Calculated properties

Within hybrid DFT (HSE06), Zn substituting for Ga (site 2 of 3) in InGa6P7 [P1] (1 in 12) is found to have a calculated maximum gap around the Fermi energy of 2.146 eV and a calculated E_LUMO − E_HOMO of 0.000 eV.
A substitutional S impurity at the Cl site (S_Cl) (next to 1 Mg and 2 Mn) in a sheet of Mg2MnCl6 (1-in-18 replacement) was studied in r2SCAN+rVV10, where its total spin moment per cell equals 14 μB and its largest atomic spin magnetic moment equals 4.546 μB.
Within r2SCAN+D3(BJ), an atomically thin sheet of YBr3 [R-3] (1L) is found to have a mean NN distance of 2.799 Å, an out-of-plane distance between the outermost atoms of 3.197 Å and a lattice parameter a of 7.116 Å.
Within r2SCAN+SOC, the (100) surface of RhSn4 [P4/nbm] (12.6 Å film) is found to have a calculated Eg of 0.00 eV.
A substitutional W impurity at the Zn site (W_Zn) in ilmenite-type ZnSnO3 [R-3] (1-in-8 replacement) was studied in r2SCAN0 (remark: doubtful: the result may have an error that comes from the set-up or the analysis), where its largest atomic spin magnetic moment equals 1.143 μB.
Within DFT (r2SCAN), the (11-20) surface of HgAs2 [P-3m1] (5.5 Å film) is found to have a work function Φ of 4.34 eV.
ScIrGa [Pnma] was studied in DFT (r2SCAN), where its volume per atom equals 16.9 A^3/atom.
a (100)-oriented IrPdGe surface [P4/nmm] (3.8 Å slab) was studied in MACE-MPA-0 (machine-learned potential), where its surface formation energy equals 1.39 J/m2.
a (11-20)-oriented SrPtSb surface [P-6m2] (6.8 Å slab) was studied in DFT (PBEsol), where its electronic density of states near the Fermi level (within about 0.2 eV) equals 0.772 states/eV per atom.
Li substituting for Sc in Sc2C [P-3m1] (1 in 18) was studied in DFT (r2SCAN), where its lattice parameter a equals 3.319 Å, its c equals 5.665 Å, its ⟨d⟩ from the doped site to its 3 NNs equals 2.293 Å and its change in average atomic volume equals -0.161 %.
Within PET-MAD-S 1.6 (machine-learned potential), Cu2CdGeSTe3 [Cm] is found to have a bulk modulus of 54 GPa.
Hf3ZrPd4Ge4 [Cm] was studied in PET-OMAD-S (machine-learned potential), where its formation energy per atom equals -0.83 eV/atom.
a (010)-oriented InGa4NAs4 surface [Cm] (7.8 Å slab) was studied in vdW-DF3-opt1 (remark: doubtful: it includes the strain energy of another functional's geometry), where its surface formation energy equals 0.59 J/m2.
a (100)-oriented HgZnSeTe surface [Pmn21] (8.5 Å slab) was studied in DFT (PBEsol), where its calculated minimum direct band gap equals 1.101 eV.
An atomically thin sheet of NbMoS2Se2 [C2/m] (1L) was studied in LDA (VWN), where its electronic density of states near the Fermi level (within about 0.2 eV) equals 0.582 states/eV per atom.
a (001)-oriented PbSeO4 surface [P21/c] (10.5 Å slab) was studied in rev-vdW-DF2 (remark: doubtful: it includes the strain energy of another functional's geometry), where its surface formation energy equals 0.39 J/m2.
Ti6WO12 [R-3] was studied in MACE-MPA-0 (machine-learned potential) (remark: without LO-TO splitting), where its highest Γ-point phonon frequency equals 547 cm-1.
Within DFT (PBEsol), a (10-10)-oriented Ba2TiMnSe6 surface [P-3m1] (12.0 Å slab) (remark: not the ground state) is found to have a net spin moment of 0.28 μ_B/atom.
The (10-10) surface of YNb2B6 [P6/mmm] (9.4 Å film) was studied in DFT (r2SCAN), where its surface formation energy equals 3.73 J/m2.
A substitutional Pt impurity at the Mo site (Pt_Mo) in TaMoN [P4/nmm] (1-in-8 replacement) was studied in r2SCAN+SOC, where its electronic density of states near the Fermi level (within about 0.4 eV) equals 0.341 states/eV per atom.
Within DFT (PBEsol), an atomically thin sheet of Ta2S is found to have a work function Φ of 3.93 eV.
Within optB88-vdW, Nb substituting for La in La2Cu2O5 [Pbam] (1 in 8) is found to have an electronic density of states near the Fermi level (within about 0.4 eV) of 0.223 states/eV per atom.
Within DFT (PBEsol), Ba2Au6Tl5In [Pm] is found to have a bulk modulus of 59 GPa.
Within DFT (PBEsol), Sr2Ir2GaGe [P4mm] is found to have an electronic density of states near the Fermi level (within about 0.4 eV) of 0.484 states/eV per atom.
Within optB88-vdW, a substitutional Sb impurity at the Se site (Sb_Se) (site 5 of 6) in a sheet of Pt2SSe3 (dopant: Sb, 16.7%) (remark: doubtful) is found to have a work function Φ of 5.88 eV.
Neutral Ti on the Nb site (Ti_Nb) in K3TiNb2O9 [P-3m1] (30-site supercell, all Δμ = 0 relative to the elemental phases) was studied in hybrid DFT (HSE06) (remark: doubtful: it includes the strain energy of another functional's geometry), where its E_f equals 2.14 eV.
The (311) surface of L12 TiIr3 [Pm-3m] (6.9 Å film) was studied in DFT (r2SCAN), where its mean NN distance equals 2.601 Å, its vertical distance between the film's topmost and bottommost nuclei equals 5.579 Å and its separation of the closest pair of atoms equals 2.548 Å.
Within rev-vdW-DF2, a substitutional Cd impurity at the Zn site (Cd_Zn) (site 2 of 3) in Ba2Au3Zn4Sn [C222] (1-in-12 replacement) is found to have an electronic density of states near the Fermi level (within about 0.4 eV) of 0.506 states/eV per atom.
a (101)-oriented BaAl2Te4 surface [P4/nbm] (7.8 Å slab) was studied in HISS, where its IP equals 6.02 eV.
Within rVV10, the neutral Pt self-interstitial (Pt_i) in Pt5S4Se6 [P-3m1] (supercell size: 60 atoms) is found to have an electronic density of states near the Fermi level (within about 0.4 eV) of 0.291 states/eV per atom.
a (110)-oriented RuCoGa2 surface [Fm-3m] (10.3 Å slab) was studied in SevenNet-l3i5 (machine-learned potential), where its surface formation energy equals 1.53 J/m2.
Within DFT (PBEsol), Y6Rh2AlIn5Ge4 [Amm2] is found to have a volume per atom of 20.9 A^3/atom.